crystal & symmetry & case & method & result \\
\hline
AuGa3 & Amm2 & - & PBEsol & density of states within about 0.2 eV of the Fermi energy 0.354 states/eV per atom; mean Fermi speed 10.47 10⁵ m/s \\
AlB7N8 & Pmm2 & P = 3 GPa & PBE+D3(BJ) & maximum first-shell B–neighbour separation r_max 1.506 Å; volume change -7.315 % \\